Calculated properties

4H-SiC, complex of boron substituting for carbon and boron substituting for carbon (B_C–B_C), 4H polytype, charge -1, spin 1/2, on the quasi-cubic site of C and the quasi-cubic site of C, about Cs symmetry, nucleus: C with 4 Si at 1.84 to 1.89 Å, 3.1 Å from the atom with the most spin by r2SCAN on HSE06 geometries (remark: in a test radical the isotropic part was over 25% off the all-electron value) → A_iso(¹³C) 3.01 MHz, axial component b of the carbon-13 hyperfine tensor (A∥ = a + 2b) 2.10 MHz